Hg$_2$AsCl (space group No. 51) / r²SCAN+rVV10 / magnetic moment 0.00 μB per atom
NbGaSi (space group Cmcm), (010) surface / r2SCAN / adsorption energy of whole H2 in r2SCAN -0.14 eV
CrAlFeO$_4$(211) slab (space group No. 74) / r2SCAN (remark: may be polar) / surface energy 1.56 J/m²
La$_5$Ba$_2$As$_4$S$_3$ (space group No. 139), compare: mixture / PBEsol against the same mixture relaxed again / energy in PBEsol above the mixture of its competing phases 36 meV per atom
potassium strontium orthovanadate (space group No. 62) / r2SCAN / magnetic moment 0.00 μB per atom
Be13Sb (space group Fm-3c) / r2SCAN / volume 9.7 Å³ per atom
WTa$_2$ScC$_4$ (space group No. 123) / r2SCAN / volume 11.0 Å³ per atom
Ta5Ge3 (space group I4/mcm) / r2SCAN / shear modulus 119 GPa / Young's modulus 302 GPa
Zr$_{10}$Sc$_2$CaC$_8$O$_8$ (space group No. 166) / r2SCAN / bulk modulus 113 GPa
Sr24MnNbW6N32 (space group Cm), no spin / r²SCANh / density 5.14 g/cm³
Bi$_2$Y$_4$O$_{11}$ (space group No. 5) / r2SCAN / density 6.93 g/cm³ / energy above competing phases 43 meV/atom / cohesive energy 5.73 eV/atom
Mg24HgZn7O32 (space group P-42m) / HSEsol / volume 9.4 Å³ per atom